DFT results

crystal, space group, system, measured, method, remark, result
PtPd₉Sn₂, P4/mmm, "silicon substitutional on tin, 1 out of 8", -, PBEsol, -, substitution energy 0.4 eV
Sc₃AlO, Pm-3m, "neutral aluminum antisite on the scandium site, 40-atom supercell", -, r2SCAN, -, mean outward displacement of first-shell atoms from the defect site 0.011 angstrom; max. displacement of host atoms 0.084 angstrom
TaMo₃C₂N₂, P-6m2, "phosphorus substitutional on carbon, 1 out of 8", -, HSE06, -, average DOS within approximately ±0.4 eV of the Fermi level 0.172 states/eV per atom
Hf₅TiSi₄, P4/m, -, -, PBEsol, -, average DOS within approximately ±0.4 eV of the Fermi level 0.719 states/eV per atom; enthalpy of mixing ΔH_mix from the P4/mbm end members Hf₃Si₂ and Ti₃Si₂ 4.026 meV atom⁻¹
Hf8C2N3, C2/m, "(110) surface, 11.0 Å film", -, r2SCAN, -, average DOS within approximately ±0.2 eV of the Fermi level 0.593 states/eV per atom
Na2PbGeCl6, R3, -, -, PBEsol, -, bulk elastic modulus 19 GPa
Au3Cu, Pm-3m, "Ga substituting for Cu, 25% Ga", -, PBEsol, -, average DOS within approximately ±0.4 eV of the Fermi level 0.321 states/eV per atom
In2PSb, I-42d, -, -, rMS-RPBEl, doubtful: it includes the strain energy of another functional's geometry, ΔEf -0.1 eV atom⁻¹
TiAlNb2C4, C2/m, "(010) surface, 7.7 Å film", -, r2SCAN+SOC, -, vacuum work function 4.2 eV
Co₂Pt, C2/m, "(100)-oriented surface, 3.9 Å thick", -, PBEsol+SOC, -, average DOS within approximately ±0.2 eV of the Fermi level 1.352 states/eV per atom; maximum spin magnetic moment on a single atom 1.968 Bohr magnetons; largest absolute orbital contribution to an atom's magnetic moment 0.165 Bohr magnetons
GeSe (germanium selenide), R-3m, "two-dimensional structure, thickness of 4 layers", -, WC, -, harmonic average of the effective mass of holes over crystal directions 0.349 mₑ
Nb₂Rh, I4/mcm, "(100)-oriented surface, 9.3 Å thick", -, HSE06, -, theoretical electronic band gap 0.0 eV
La₂Pd₆Zn, P-3m1, "neutral lanthanum monovacancy, 27-atom supercell", -, PBEsol, -, average DOS within approximately ±0.4 eV of the Fermi level 0.427 states/eV per atom
Rb2Mn3Se4, Ibam, "neutral Rb interstitial, 36-atom cell, from the pure elements", -, r2SCAN, not the ground state, defect formation energy 1.3 eV
Rb2PdHg2Cl8, C2/m, "neutral Pd-on-Hg antisite, 26-atom cell, from the pure elements", -, optB88-vdW, -, defect formation energy 1.1 eV
RuSn₂, I4/mcm, -, -, r2SCAN+SOC, -, average DOS within approximately ±0.2 eV of the Fermi level 0.632 states/eV per atom
FeZn₁₃, C2/m, -, -, PBEsol, -, average DOS within approximately ±0.4 eV of the Fermi level 0.284 states/eV per atom
CaNi₂P₂O₈, R-3, -, -, HLE17, -, maximum spin magnetic moment on a single atom 1.628 Bohr magnetons
Zr₂Sn₃S₁₀, P-3m1, "bismuth substitutional on tin (site 2 of 2), 1 out of 9", -, r2SCAN+D3(BJ), -, lattice parameter a 3.678 angstrom; cell parameter along the c axis 29.55 angstrom; average distance from the dopant site to its 6 nearest neighbors 2.707 angstrom; relative change in volume per atom 0.907 %
BeGeN₂, -, "thin (110)-oriented layer, with a thickness of about 7 Å, orientation given in the ordered crystal's own axes", -, HSE06, -, conduction band minimum below the vacuum level 3.6 eV
Ba₃In₂As₄, C2/m, -, -, HSE06, -, theoretical largest energy gap near the Fermi level 0.564 eV; theoretical energy gap between occupied and unoccupied states 0.564 eV
IrGa₂O₆, Pnnm, -, -, PBEsol, -, "average DOS within approximately ±0.4 eV of the Fermi level 0.482 states/eV per atom; GH 69.12 GPa; Young's modulus (Voigt–Reuss–Hill average) 177.0 GPa; isotropic Poisson ratio (VRH) 0.281; speed of sound (longitudinal, polycrystalline) 5.557 km s⁻¹; S-wave velocity of the polycrystalline material 3.068 km s⁻¹"
MoOCl₄ (molybdenum oxytetrachloride), I4, -, MoOCl4 (phase not stated): formation enthalpy = -641.3 kJ/mol (298 K), LDA, -, ΔEf -1.6 eV atom⁻¹
CoTeI, P2₁/m, -, -, HSE06, doubtful, conduction-band effective mass 0.48 mₑ